Calculations on B on Ga's site next to Zn on Ga's site in wurtzite GaN [P63mc] (charge -1, atom: B with 4 N at 1.59 to 1.70 Å, part of the defect) with PBEsol ΔSCF on r²SCAN geometries (remark: such values missed their lab check, which had only other elements) yield a B 1s core-level shift with respect to B_Ga in the 0 charge state of -0.51 eV.
Calculations on the transition state of the gas-phase abstraction Sc(Me-amd)3 + OH → Sc(CH3NC(CH2)NCH3)(Me-amd)2 + H2O (doublet path; Me-amd: N,N'-dimethylacetamidinate) with ωB97X-D3(BJ) yield a length of the breaking C–H bond of 1.23 Å, an order of the breaking carbon-hydrogen bond from Mayer analysis of 0.66, a length of the developing oxygen–hydrogen bond of 1.30 Å and a Mayer's bond order for the nascent oxygen-hydrogen bond of 0.38.
With HSE06 on r²SCAN+rVV10 geometries, we obtain for a bilayer van der Waals heterostructure of CdCl2 on GaSe with parallel AbbA CaB stacking (sites lettered from the bottom, anions in capitals, strained to a common lattice) (remark: not checked against measurements) a calculated bandgap of 2.65 eV.
Calculations on vacant O site in amorphous Ga–Sn–Zn oxide (Ga:Sn:Zn = 1:2:4) (Fermi level at the conduction band minimum, against ½O2) with HSE (remark: a learned potential made the glass; not checked against measurements; some of its traps are shallow in r2SCAN, and may ionise in a larger cell) yield a σ of the defect formation energy E^f over all sampled sites for q = 0 of 0.64 eV.
With DD-PBE0 on HSE06 geometries, we obtain for the Cl interstitial in diamond cubic Si [Fd-3m] (charge 0, spin 1/2, about C2 symmetry, nucleus: Si with 4 Si at 2.34 to 2.36 Å, 5.43 Å from the atom with the most spin, mean of 2 alike) (remark: the cell is far too small for this state; sensitive to the k-mesh; the isotropic part lacks core polarization) an isotropic hyperfine constant a(²⁹Si) of -18.7 MHz and a b(²⁹Si) (A∥ = a + 2b) of -0.80 MHz.
With rev-vdW-DF2, we obtain for the formation of AlH2* and Me-amd* from AlH2(Me-amd)* on the RuAl(110) surface terminated by aluminum and ruthenium (Me-amd: N,N'-dimethylacetamidinate) (remark: this method missed its lab check; only an estimate, as no saddle converged; further bonds break past the saddle) a barrier height from the adsorbed reactant to the transition state of 1.58 eV and an ETS relative to the gas-phase reactant of -2.36 eV.
With r²SCAN, we obtain for an In atom (with a share of the trapped electrons; neighbours O at 2.13, 2.20, 2.24, 2.39 and 2.42 Å; nearest metal Zn at 2.60 Å; 3.0 Å from the defect) at interstitial H (charge -1; as a hydroxyl; nearest metals Zn at 2.5 Å, Zn at 2.5 Å, Zn at 2.6 Å, Zn at 2.7 Å and In at 2.9 Å) in a-InZnO (In:Zn = 1:5) (remark: a learned potential made the glass; it may ionize in a larger cell; metals trap two of the electrons, and in HSE06 such forms are almost never as stable as charge +1; includes a lasting rearrangement of the glass) a change in s-orbital occupation in the atomic sphere relative to the same atom in the defect-free structure of 0.10.
Calculations on Pd on Mg's site in MgO [Fm-3m] (net spin 0 μB at charge +2 and 1 μB at charge +1) with HISS + one-dimensional multiphonon theory with HSE06 coupling (remark: the carrier changes its orbital on the way; other routes probably dominate; such values missed their lab check badly, and real capture can be far faster) yield a hole trapping cross-section at 300 K, direct multiphonon mechanism, trap charge +1 before capture of 3.5e-23 cm².
Calculations on diffusion of S along the coincidence interface between Ir(111) and N-terminated TiN(111) (matched at 16:13 surface cells, rotated by 13.9°, TiN strained by 0.8% and 0.8%) with GGA-PBEsol (remark: the same calculation in r2SCAN missed its lab check; an idealized interface) yield a substitutional S energy relative to the most stable S site there of 0.34 eV, a relative energy of the substitutional S–vacancy pair on Ir sites, referenced to the most stable S state there of 1.13 eV and an excess energy of interstitial or interstitialcy S over the most favorable S state there of 0.00 eV.
With r²SCAN-D4 on a saddle from the learned potential OrbMol-v2, we obtain for the gas-phase oxidative addition NbHCp2 + HCl → NbH2Cp2Cl (remark: not checked against measurements; DFT didn't confirm this saddle) an E(TS) − E(separated reactants), triplet path of 144.8 kJ mol⁻¹.
Calculations on Co migration by the vacancy mechanism in Ni2Al3 [P-3m1] (on Al's site, paired with a vacancy of Al) with r²SCAN (remark: in the lowest pair an atom of Ni has filled the Al vacancy and left its own site empty) yield a Bader charge of Co in the lowest-energy configuration of -0.46 e, a local magnetic moment on Co in the most stable configuration of 1.83 Bohr magnetons, a ground-state relaxation volume of -10.2 Å3, a minimum Co-Ni distance in the ground state of 2.43 Å and a minimum Co-Al distance in the ground state of 2.60 Å.
Calculations on an orthorhombic (Pca2_1) HfO2(001) ferroelectric capacitor with Ti-terminated TiN(111) electrodes at zero bias (8 cation planes thick, rock-salt TiN strained to fit the film, abrupt single-domain model, polarization counted from cubic fluorite, with 1/2 O added for each outermost cation at its top interface, polarized toward the top interface) with spin-polarized r²SCAN+rVV10 on geometries relaxed without spin (remark: not checked against measurements; includes any change in the interface's reconstruction) yield a formation energy of the O-rich interface from the stoichiometric one, referenced to O2 at 0 K without correction of -5.71 eV per O added.